DFT results

formula; space group; case; functional; workfunction [eV]
Eu2Ge; Pnma, orthorhombic; (001) slab, terminated by Eu over Ge; DFT-r2SCAN; 2.71
kagome Sn2Fe3; -; (01-12) slab, terminated by Sn over 2 Fe; DFT-r2SCAN; 4.33
Ga3IrRh2; P4/mmm, tetragonal; (103) slab, terminated by Ga3IrRh2 over Ga3IrRh2; DFT-r2SCAN; 4.97
GaNiZr; P-62m, hexagonal; (0001) slab, terminated by Ni2Ga3 over Zr3Ni; DFT-r2SCAN; 4.46
La5Sn3O; I4/mcm; (100) surface, ending in La2Sn over LaSnO; DFT-r2SCAN; 2.41
Ta2Ge; I4/mcm, tetragonal; (112) slab, terminated by Ta over Ta2Ge2; DFT-r2SCAN; 4.15
Ir4Fe; I4/m, tetragonal; (121) slab, terminated by Ir4Fe over Ir4Fe; DFT-r2SCAN; 5.31
Mg2SrBa; Fm-3m, cubic; (111) slab, terminated by Mg over Ba; DFT-r2SCAN; 2.89
CeIr2; Fd-3m; (110) surface, ending in half a plane of Ir over CeIr; DFT-r2SCAN; 3.99
InIrCoZr; F-43m, cubic; (110) slab, terminated by InIrCoZr over InIrCoZr; DFT-r2SCAN; 4.22
h-RuHfP; -; (0001) slab, terminated by Ru3P2 over Hf3P; DFT-r2SCAN; 4.88
FeMo2B2; P4/mbm, tetragonal; (100) slab, terminated by half a layer of Fe over B; DFT-r2SCAN; 4.36